Calculated properties

In3SnO6 (space group R3) / r2SCAN / ρ_calc: 7.11 g/cm3 / decomposition energy (negative if stable): 114 meV/atom / E_coh per atom: 4.45 eV/atom / DOS at EF: 0.09 per eV per atom
PbAl2Te4 (space group Pccn) / r2SCAN / magnetization M: 0.00 Bohr magnetons per atom
BaPd5Sb4 (space group I-4) / r2SCAN / bulk modulus B: 70 GPa
KAu11Ga20 (space group P-3m1) / r2SCAN+rVV10 / ρ_calc: 9.52 g/cm3 / decomposition energy (negative if stable): 30 meV/atom / E_coh per atom: 3.44 eV/atom / DOS at EF: 0.26 per eV per atom